* Ba7Sr5Mo4N16 (P21), Ru substitutional on Mo (Ru_Mo): the study of a defect in HSE06 (with r2SCAN's lattice and size correction) donor level below the CBM (HSE06) 1.44 eV, acceptor transition level of the defect above the valence band maximum (HSE06) 2.67 eV, min(E_T − E_V, E_C − E_T) for the deepest defect level in HSE06 1.44 eV